Calculated properties

When C$_6$H$_6$ONBr (#4) is calculated with r2SCAN+rVV10, the conduction-band effective mass is 9.40 m_e.
We ran r2SCAN+rVV10 on C$_{18}$H$_{20}$N$_6$O$_{10}$ (#5) and found that its conduction-band effective mass is 4.80 m_e.
When ThAg$_2$Na$_2$Se$_4$ (#12) is calculated with r2SCAN+rVV10, the conduction-band effective mass is 0.45 m_e.
We ran r2SCAN on Cr$_2$Na$_2$AsSe$_6$ (#12) and found that its conduction-band effective mass is 1.80 m_e.
When MnHgPbCl$_6$ (#163) is calculated with r2SCAN+U+rVV10, the conduction-band effective mass is 1.70 m_e.
When C$_7$H$_4$O$_3$S (#14) is calculated with r2SCAN+rVV10, the conduction-band effective mass is 4.70 m_e.
When RhSrRa$_2$O$_6$ (#225) is calculated with r2SCAN, the conduction-band effective mass is 1.10 m_e.
When K$_2$HgN$_2$O$_6$ (#12) is calculated with r2SCAN, the conduction-band effective mass is 2.10 m_e.
When MgCm2VO6 (C2/m) is calculated with r2SCAN+U, the conduction-band effective mass is 3.30 m_e.
When AgNa$_3$Br$_4$ (#221) is calculated with r2SCAN+rVV10, the conduction-band effective mass is 0.29 m_e.
When C$_{14}$H$_{12}$N$_2$O$_4$SZn (#2) is calculated with r2SCAN+rVV10, the conduction-band effective mass is 4.50 m_e.
When Se$_2$S (#5) is calculated with r2SCAN+rVV10, the conduction-band effective mass is 0.39 m_e.